formula; space group; theory; splitting between the top valence band and the next same-spin band [eV]; absolute energy difference between the majority- and minority-spin VBMs [eV]
Br6 Fr2 Pa1; Fm3̄m, no. 225; r²SCAN+rVV10; 2.38; 2.41